Simulation summary

[r²SCAN] rhombohedral TlAsTe2 in R3m, (11-20) surface plane, 10.4 Å thin film: ionization potential = 4.82 eV
[r²SCAN] RbK2Bi in P-6m2, (11-20) surface, 12.4 Å film: ionization potential = 2.56 eV
[WC] monoclinic Bi2Sr2O2Te3 in C2/m, (010) surface plane, 4.2 Å thin film: ionization potential = 4.86 eV
[HSE06] CaO4Cl2, neutral Cl vacancy in a sheet, 28-atom cell (remark: doubtful): ionization potential = 5.25 eV
[r²SCAN] tetragonal AlInCu2Te4 in I-4, (100) surface plane, 15.2 Å thin film: ionization potential = 4.83 eV
[HSE12+SOC] tetragonal TlLi2AsS4 in I-42m, (100) surface plane, 9.9 Å thin film: ionization potential = 6.74 eV
[r²SCAN+rVV10] tetragonal ordered ZnSe0.5Te0.5 in I-42d, (110) surface plane, 10.4 Å thin film: ionization potential = 5.67 eV
[PBEsol] orthorhombic AlIn4PSb4 in Imm2, (100) surface plane, 8.9 Å thin film: ionization potential = 4.75 eV
[HSE06] PbTe in P63/mmc, (11-20) surface, 9.0 Å film: ionization potential = 4.80 eV [observed: PbTe (Fm-3m): ionisation energy 5 eV (photoemission threshold)]
[HSE06] orthorhombic InSnAgSe3 in Cmcm, (010) surface plane, 13.4 Å thin film: ionization potential = 5.33 eV
[LDA] orthorhombic Ag2TeS2Se in Cmc2_1, (010) surface plane, 12.6 Å thin film: ionization potential = 5.74 eV
[TASK] tetragonal ZnAgAsO4 in I-4, (100) surface plane, 12.4 Å thin film: ionization potential = 6.66 eV